Computed values

transition-state theory on optB88-vdW//r2SCAN+rVV10 gives the reaction Ru(C6H6)(chd) → Ru(chd)* + C6H6* (Ru(C6H6)(chd) = (benzene)(1,3-cyclohexadiene)ruthenium) at a full inhibitor layer of acetic acid (bound by AcOH → C2H3O2* + ½ H2; 7.6 per nm²) on pristine Ru(0001) (1.57 nm² cell, gas at 10 Pa) (remark: not checked against measurements; a structure isn't fully relaxed; a surface atom is drawn up, over an unknown barrier; from a constrained structure, not a true saddle; the top may be a constrained point on the way into the layer; with estimated vibrations) a lg(k/s⁻¹) for the reaction starting from the adsorbed state, 250 °C of -40.6.